* diamond cubic Si (Fd-3m), Sb on Si's site next to Zn on Si's site, charge 0, spin 1/2, about Cs symmetry, nucleus: Si with 3 Si at 2.33 to 2.36 Å and 1 Zn at 2.40 Å, with the most spin, mean of 2 alike: hybrid DFT (HSE06) (remark: probably depends on the cell's size; the isotropic part lacks core polarization) smallest-magnitude principal value of the ²⁹Si hyperfine tensor -35.5 MHz, ²⁹Si principal hyperfine coupling constant (intermediate in magnitude) -36.6 MHz, silicon-29 hyperfine interaction along the principal axis of strongest coupling -105 MHz
* quartz (SiO$_2$) (P3$_2$21, #154), point defect $\mathrm{B_{i}}$, charge +2, spin 1/2, about C1 symmetry, nucleus: Si with 4 O at 1.56 to 1.71 Å and 1 B at 2.33 Å, 2.33 Å from the atom with the most spin: hybrid DFT (HSE06) (remark: this charge is never the stable one; the isotropic part lacks core polarization) smallest-magnitude principal value of the ²⁹Si hyperfine tensor -9.17 MHz, ²⁹Si principal hyperfine coupling constant (intermediate in magnitude) -9.57 MHz, silicon-29 hyperfine interaction along the principal axis of strongest coupling -11.0 MHz
* 4H-SiC (P6$_3$mc, #186), $\mathrm{Ge_{Si}}$–$\mathrm{Va_{C}}$ pair, 4H polytype, charge +1, spin 1/2, on the hexagonal site of Si and the quasi-cubic site of C, about Cs symmetry, nucleus: Si with 3 C at 1.85 to 1.90 Å, with the most spin, mean of 2 alike: hybrid DFT (HSE06) (remark: the isotropic part lacks core polarization) smallest-magnitude principal value of the ²⁹Si hyperfine tensor -107 MHz, ²⁹Si principal hyperfine coupling constant (intermediate in magnitude) -110 MHz, silicon-29 hyperfine interaction along the principal axis of strongest coupling -161 MHz
* β-Si$_3$N$_4$, point defect $\mathrm{C_{Si}}$, charge -3, spin 1/2, about C1 symmetry, nucleus: Si with 4 N at 1.72 to 1.74 Å, 2.51 Å from the atom with the most spin: hybrid DFT (HSE06) (remark: this charge is never the stable one; the isotropic part lacks core polarization) smallest-magnitude principal value of the ²⁹Si hyperfine tensor -8.90 MHz, ²⁹Si principal hyperfine coupling constant (intermediate in magnitude) -10.2 MHz, silicon-29 hyperfine interaction along the principal axis of strongest coupling -12.5 MHz